Calculated properties

- PdNb₅TiTa in Immm, +2.4% [100] uniaxial strain: DFT-PBEsol D(E) averaged from about 0.2 eV below to about 0.2 eV above E_F 1.280 states/eV per atom, elastic strain energy 4.086 meV atom⁻¹, axial stress under uniaxial loading (tensile positive) 3.120 GPa
- Zr3NiO in Cmcm, -1% uniaxial strain along [100]: DFT (r2SCAN) D(E) averaged from about 0.2 eV below to about 0.2 eV above E_F 0.658 states/eV per atom, elastic strain energy 1.208 meV atom⁻¹, axial stress under uniaxial loading (tensile positive) -2.348 GPa
- Hf₂S₂SeTe in P2₁/m: DFT-PBEsol volume per atom 26 Å³/atom
- YLa₂O₂ in I4/mmm: hybrid DFT (HSE06) (remark: doubtful: the k-mesh, or the interpolation on it, may be too coarse) D(E) averaged from about 0.2 eV below to about 0.2 eV above E_F 0.655 states/eV per atom